First-principles data

According to r2SCAN meta-GGA, an O vacancy near the interface of amorphous HfO2 on amorphous InGa3Zn2O8 (0.7 Å into the amorphous InGa3Zn2O8 from interface 2, at a site bonded to 1 Ga + 1 Hf + 1 Zn) (remark: one site in one model; one charge is only metastable; not converged with the cell's size; a lower structure may be missing; the same calculation in HSE06 missed its lab check) has a defect level (+2/+1) above EV of a-InGa3Zn2O8 of 2.86 eV.

According to HSE06 hybrid DFT, interstitial-type H defect near the boundary of non-crystalline Al2O3 on non-crystalline InGa3Zn2O8 (host a-InGa3Zn2O8, depth from interface 2: 5.5 Å, bonded neighbors: 1 O at q = +1, 2 Ga at q = -1) (remark: one site in one model; one charge is only metastable; this method missed its lab check) has a defect level (+1/0) above EV of a-InGa3Zn2O8 of 5.68 eV, an EC − Et (+1/0, a-InGa3Zn2O8) of -2.82 eV, a defect level (+1/0) above EV of a-Al2O3 of 5.28 eV and an EC − Et (+1/0, a-Al2O3) of 0.16 eV.